First-principles data

Q: What does SevenNet-0+D3(BJ) (machine-learned potential) give for ordered Sc₀.₇₅Al₀.₂₅N in P-43m (+0.75% uniaxial strain along [110]) (remark: without LO-TO splitting)?
A: The highest optical phonon frequency at Γ is 686 1/cm.

Task: estimate the MACE-MPA-0 (machine-learned potential) result for HfWO₄ in Cmmm (remark: doubtful: it relaxed to a cell whose proportions differ from the given one's by over 8%; without LO-TO splitting).
Answer: highest optical phonon frequency at Γ 664 1/cm

Task: estimate the PET-OMat-S (machine-learned potential) result for a sheet of In2SeS (-1.2% biaxial strain in its plane) (remark: without LO-TO splitting).
Answer: highest optical phonon frequency at Γ 267 1/cm

Task: estimate the PET-OMat-S (machine-learned potential) result for ScYbSb₄ in Amm2 (remark: without LO-TO splitting).
Answer: highest optical phonon frequency at Γ 163 1/cm